First-principles data

* Ni(iPr-amd)2* → Ni(CH3CH(CH3)NC(CH3)NC(CH3)CH3)(iPr-amd)* + H* on Al/Ni-terminated NiAl(110) precovered with 2.4 CH3 per nm², 1.64 nm² cell, iPr-amd: N,N'-diisopropylacetamidinate: harmonic transition-state theory on optB88-vdW//rev-vdW-DF2 (remark: the same calculation in rev-vdW-DF2 missed its lab check on clean surfaces' barriers; the barrier may be far too high, as the path may not begin at the reactant's lowest pose; the surface itself rearranges; may be too fast, as any rise to the separated fragments isn't counted) 200 °C forward rate constant, log10(k/s⁻¹) 2.3, 300 °C forward rate constant, log10(k/s⁻¹) 4.4, 400 °C forward rate constant, log10(k/s⁻¹) 5.9
* reaction Rh(EtCp)(CO)2* → Rh(EtCp)(CO)* + CO* on Rh(111) precovered with 10.2 H per nm², cell cross-section 1.57 nm^2: harmonic transition-state theory on r2SCAN+rVV10//rev-vdW-DF2 (remark: the same calculation in rev-vdW-DF2 missed its lab check on clean surfaces' barriers; the slab's lower magnetic state isn't used; may be too fast, as any rise to the separated fragments isn't counted) 200 °C forward rate constant, log10(k/s⁻¹) 13.0, 300 °C forward rate constant, log10(k/s⁻¹) 13.1, 400 °C forward rate constant, log10(k/s⁻¹) 13.1, log10 of the reactive sticking probability at 300 °C, assuming no blocking by the layer 0.0
* the reaction cyclo[CCCHCH(O)CHCH]* → cyclo[CCCHCCH(O)CH]* + H* on Ir(100): harmonic transition-state theory on optB88-vdW//rev-vdW-DF2 (remark: the same calculation in rev-vdW-DF2 missed its lab check on barriers) 200 °C forward rate constant, log10(k/s⁻¹) -0.9, 300 °C forward rate constant, log10(k/s⁻¹) 1.6, 400 °C forward rate constant, log10(k/s⁻¹) 3.4, log10 of the reverse rate constant in s⁻¹ at 300 °C, per site at unit coverages 9.1
* reaction Cu(cyclo[CH2CH2CHCHCH2CHCHCH])(hfac)* → Cu(hfac)* + cyclo[CH2CH2CHCHCH2CHCHCH]* on Al/Cu-terminated θ-CuAl2(101), hfac: hexafluoroacetylacetonate: harmonic transition-state theory on optB88-vdW//rev-vdW-DF2 (remark: the same calculation in rev-vdW-DF2 missed its lab check on barriers; a bond is so stretched that an adsorbate may be little more than its pieces) 200 °C forward rate constant, log10(k/s⁻¹) 9.5, 300 °C forward rate constant, log10(k/s⁻¹) 10.0, 400 °C forward rate constant, log10(k/s⁻¹) 10.4
* elementary step HCOOH* → HCOO* + H* on CH2CHCH2-covered Mo(321) with 2.7 preadsorbed CH2CHCH2 per nm², cell cross-section 1.11 nm^2: harmonic transition-state theory on rev-vdW-DF2 (remark: this method missed its lab check on clean surfaces' barriers) 200 °C forward rate constant, log10(k/s⁻¹) 11.8, 300 °C forward rate constant, log10(k/s⁻¹) 12.0, 400 °C forward rate constant, log10(k/s⁻¹) 12.1, log10 of the reverse rate constant in s⁻¹ at 300 °C, per site at unit coverages -0.5
* the reaction SiH2Cl2* → SiHCl2* + H* on Si-terminated NbSi2(10-12) precovered with 3.9 N(CH3)2 per nm², 1.53 nm² cell: harmonic transition-state theory on rev-vdW-DF2 (remark: this method missed its lab check on clean surfaces' barriers; an adsorbed state may be short-lived; it may split as it lands; the surface itself rearranges; the layer rearranges into a higher form than its reference, and a lower one may exist; getting through the layer probably has a higher barrier) 200 °C forward rate constant, log10(k/s⁻¹) 10.7, 300 °C forward rate constant, log10(k/s⁻¹) 10.8, 400 °C forward rate constant, log10(k/s⁻¹) 10.9
* the reaction SiICH3* → CH3* + SiI* on Mo/Si-terminated tetragonal MoSi2(110): harmonic transition-state theory on r2SCAN+rVV10//rev-vdW-DF2 (remark: the same calculation in rev-vdW-DF2 missed its lab check on barriers) 200 °C forward rate constant, log10(k/s⁻¹) -6.5, 300 °C forward rate constant, log10(k/s⁻¹) -3.1, 400 °C forward rate constant, log10(k/s⁻¹) -0.7, log10 of the reverse rate constant in s⁻¹ at 300 °C, per site at unit coverages 0.5
* the reaction Ru(CH2C(CH)CH2)(CO)3* → Ru(CO)3* + CH2C(CH)CH2* on Ru(0001) precovered with 12.6 O per nm², 1.59 nm² cell: harmonic transition-state theory on rev-vdW-DF2 (remark: this method missed its lab check on clean surfaces' barriers; the barrier may be too high, as the path starts above the reactants' lowest state) 200 °C forward rate constant, log10(k/s⁻¹) 0.2, 300 °C forward rate constant, log10(k/s⁻¹) 2.4, 400 °C forward rate constant, log10(k/s⁻¹) 3.9, log10 of the reverse rate constant in s⁻¹ at 300 °C, per site at unit coverages -4.0
* reaction HfHCp(NH)Cl* → HfCp(NH)Cl* + H* on Hf/N-terminated HfN(100): harmonic transition-state theory on optB88-vdW//rev-vdW-DF2 (remark: the same calculation in rev-vdW-DF2 missed its lab check on barriers) 200 °C forward rate constant, log10(k/s⁻¹) 5.9, 300 °C forward rate constant, log10(k/s⁻¹) 7.2, 400 °C forward rate constant, log10(k/s⁻¹) 8.0, log10 of the reverse rate constant in s⁻¹ at 300 °C, per site at unit coverages 10.4
* elementary step SiFN(CH3)2(ad) → N(CH3)2(ad) + SiF(ad) on HfSi(210) terminated by Si atoms (axis order b < c < a): harmonic transition-state theory on r2SCAN+rVV10//rev-vdW-DF2 (remark: the same calculation in rev-vdW-DF2 missed its lab check on barriers; the saddle has no imaginary mode on a rigid slab) 200 °C forward rate constant, log10(k/s⁻¹) 1.8, 300 °C forward rate constant, log10(k/s⁻¹) 4.0, 400 °C forward rate constant, log10(k/s⁻¹) 5.6, log10 of the reverse rate constant in s⁻¹ at 300 °C, per site at unit coverages 11.2
* dissociation step *N2 → 2 *N on the (110) facet of RuAl terminated by both Al and Ru: harmonic transition-state theory on r2SCAN+rVV10//rev-vdW-DF2 (remark: the same calculation in rev-vdW-DF2 missed its lab check on barriers; the slab's lower magnetic state isn't used) 200 °C forward rate constant, log10(k/s⁻¹) -7.2, 300 °C forward rate constant, log10(k/s⁻¹) -3.9, 400 °C forward rate constant, log10(k/s⁻¹) -1.6, log10 of the reverse rate constant in s⁻¹ at 300 °C, per site at unit coverages -12.8, reactive sticking coefficient at 300 °C (log10) -10.9
* F elimination from adsorbed PtF4 to adsorbed PtF3 on Si-terminated PtSi(011) (lattice axes b < a < c) carrying 12.7 Pt/nm², cell cross-section 1.58 nm^2: harmonic transition-state theory on rev-vdW-DF2 (remark: this method missed its lab check on clean surfaces' barriers; the surface itself rearranges; the layer rearranges into a lower form than its reference; an adsorbed state may be short-lived; the layer has a lower arrangement that the search missed; counts from the reactant's rearranged layer; the top may be too high, as its layer is in a higher form than the reactant's; the layer is metastable) 200 °C forward rate constant, log10(k/s⁻¹) 10.9, 300 °C forward rate constant, log10(k/s⁻¹) 11.3, 400 °C forward rate constant, log10(k/s⁻¹) 11.5
* reaction NH3* + Cl* → NH2* + HCl* on the Si/Ti-terminated Ti5Si3(0001) surface: harmonic transition-state theory on rev-vdW-DF2 (remark: this method missed its lab check on barriers; the program warned about an electronic state) log10 of the forward rate constant in site⁻¹ s⁻¹ at 200 °C and unit coverages -10.0, log10 of the forward rate constant in site⁻¹ s⁻¹ at 300 °C and unit coverages -5.9, log10 of the forward rate constant in site⁻¹ s⁻¹ at 400 °C and unit coverages -3.0, log10 of the reverse rate constant in s⁻¹ at 300 °C, per site at unit coverages 9.5
* reaction Si2H6* + F* → SiH3SiH2* + HF* on Si-terminated IrSi(011) (axes b < a < c) precovered with 5.1 F per nm², cell cross-section 1.57 nm^2: harmonic transition-state theory on optB88-vdW//rev-vdW-DF2 (remark: the same calculation in rev-vdW-DF2 missed its lab check on clean surfaces' barriers; an adsorbed state may be short-lived; it may split as it lands; the surface itself rearranges; the layer rearranges into a higher form than its reference, and a lower one may exist; the barrier may be too high, as the path starts above the reactants' lowest state; the saddle has no imaginary mode on a rigid slab; DFT didn't follow the whole path) log10 of the forward rate constant in site⁻¹ s⁻¹ at 200 °C and unit coverages 2.6, log10 of the forward rate constant in site⁻¹ s⁻¹ at 300 °C and unit coverages 4.4, log10 of the forward rate constant in site⁻¹ s⁻¹ at 400 °C and unit coverages 5.6
* dissociation of adsorbed CHNH into adsorbed CH and NH on Al/Cu-terminated η2-CuAl(001) (axis setting b < c < a): harmonic transition-state theory on optB88-vdW//rev-vdW-DF2 (remark: the same calculation in rev-vdW-DF2 missed its lab check on barriers) 200 °C forward rate constant, log10(k/s⁻¹) -1.8, 300 °C forward rate constant, log10(k/s⁻¹) 0.9, 400 °C forward rate constant, log10(k/s⁻¹) 2.7, log10 of the reverse rate constant in s⁻¹ at 300 °C, per site at unit coverages 0.2
* reaction Al(EtCp)Cl* → Al(EtCp)* + Cl* on Al/Co-terminated CoAl(110): harmonic transition-state theory on rev-vdW-DF2 (remark: this method missed its lab check on barriers; an adsorbate's ring lies on the surface, and has nearly left its metal; the barrier may be too low, as DFT didn't follow the whole path) 200 °C forward rate constant, log10(k/s⁻¹) 3.1, 300 °C forward rate constant, log10(k/s⁻¹) 4.7, 400 °C forward rate constant, log10(k/s⁻¹) 5.8
* reaction Co(iPr-amd)2* → Co(CH3CH(CH2)NC(CH3)NCH(CH3)CH3)(iPr-amd)* + H* on Co/Si-terminated CoSi(100) precovered with 10.2 H per nm², 1.56 nm² cell, iPr-amd: N,N'-diisopropylacetamidinate: harmonic transition-state theory on RPBE//rev-vdW-DF2 (remark: close to its periodic image, so may depend on the cell's size; may be too fast, as any rise to the separated fragments isn't counted; may be bound too weakly, as this method favours another spin; the reactant is unbound in this method, so this means little) 200 °C forward rate constant, log10(k/s⁻¹) 4.9, 300 °C forward rate constant, log10(k/s⁻¹) 6.2, 400 °C forward rate constant, log10(k/s⁻¹) 7.1
* AlH3(N(CH3)3)(a) → AlH2(N(CH3)3)(a) + H(a) on Ni2Al3 (10-11) with Al termination: harmonic transition-state theory on optB88-vdW//rev-vdW-DF2 (remark: the same calculation in rev-vdW-DF2 missed its lab check on barriers) 200 °C forward rate constant, log10(k/s⁻¹) 9.1, 300 °C forward rate constant, log10(k/s⁻¹) 9.9, 400 °C forward rate constant, log10(k/s⁻¹) 10.5, log10 of the reverse rate constant in s⁻¹ at 300 °C, per site at unit coverages 9.6, reactive sticking coefficient at 300 °C (log10) 0.0
* reaction Cu(P(CH3)3)(Cp)* → Cu(cyclo[CCHCHCHCH])(P(CH3)3)* + H* on Cu(111): harmonic transition-state theory on r2SCAN+rVV10//rev-vdW-DF2 (remark: the same calculation in rev-vdW-DF2 missed its lab check on barriers) 200 °C forward rate constant, log10(k/s⁻¹) 0.2, 300 °C forward rate constant, log10(k/s⁻¹) 2.4, 400 °C forward rate constant, log10(k/s⁻¹) 3.9, reactive sticking coefficient at 300 °C (log10) 0.0
* the reaction SiH2Br2* → SiHBr2* + H* on Si-terminated ZrSi2(021) (axes c < a < b): harmonic transition-state theory on RPBE//rev-vdW-DF2 (remark: the reactant is unbound in this method, so this means little) 200 °C forward rate constant, log10(k/s⁻¹) 10.9, 300 °C forward rate constant, log10(k/s⁻¹) 11.2, 400 °C forward rate constant, log10(k/s⁻¹) 11.5
* dissociation of adsorbed SiHCl3 into adsorbed SiHCl2 and Cl on the Ta-covered, Si-terminated TaSi2(10-12) surface (17.7 Ta nm⁻²), cell cross-section 1.53 nm^2: harmonic transition-state theory on optB88-vdW//rev-vdW-DF2 (remark: the same calculation in rev-vdW-DF2 missed its lab check on clean surfaces' barriers; an adsorbed state may be short-lived; it may split as it lands; the layer has a lower arrangement that the search missed; the saddle is mainly another motion than the bond's breaking; further bonds break past the saddle) 200 °C forward rate constant, log10(k/s⁻¹) 12.6, 300 °C forward rate constant, log10(k/s⁻¹) 12.7, 400 °C forward rate constant, log10(k/s⁻¹) 12.7
* surface reaction SiHCl3(ads) → SiHCl2(ads) + Cl(ads) on Ni/Si-terminated NiSi(111) initially covered with CO at 8.6 per nm², cell cross-section 1.16 nm^2: harmonic transition-state theory on RPBE//rev-vdW-DF2 (remark: the surface itself rearranges; the barrier may be too high, as the path starts above the reactants' lowest state; the layer rearranges into a higher form than its reference, and a lower one may exist; further bonds break past the saddle; the reactant is unbound in this method, so this means little) 200 °C forward rate constant, log10(k/s⁻¹) -21.8, 300 °C forward rate constant, log10(k/s⁻¹) -15.8, 400 °C forward rate constant, log10(k/s⁻¹) -11.6
* dissociation of adsorbed Ta(CH3O)4(NH) to adsorbed Ta(CH3O)4 and NH on N-terminated ε-TaN(10-11): harmonic transition-state theory on r2SCAN+rVV10//rev-vdW-DF2 (remark: the same calculation in rev-vdW-DF2 missed its lab check on barriers) 200 °C forward rate constant, log10(k/s⁻¹) 9.8, 300 °C forward rate constant, log10(k/s⁻¹) 10.4, 400 °C forward rate constant, log10(k/s⁻¹) 10.9, log10 of the reverse rate constant in s⁻¹ at 300 °C, per site at unit coverages 1.4
* WO2Cl2_ads + H_ads → WO2Cl_ads + HCl_ads on the Si-terminated tetragonal WSi2(112) surface pre-covered by 7.2 hydrogen atoms per square nanometre, cell cross-section 1.24 nm^2: harmonic transition-state theory on optB88-vdW//rev-vdW-DF2 (remark: the same calculation in rev-vdW-DF2 missed its lab check on clean surfaces' barriers; the layer rearranges into a higher form than its reference, and a lower one may exist; may be too fast, as any rise to the separated fragments isn't counted) log10 of the forward rate constant in site⁻¹ s⁻¹ at 200 °C and unit coverages -4.2, log10 of the forward rate constant in site⁻¹ s⁻¹ at 300 °C and unit coverages -1.0, log10 of the forward rate constant in site⁻¹ s⁻¹ at 400 °C and unit coverages 1.2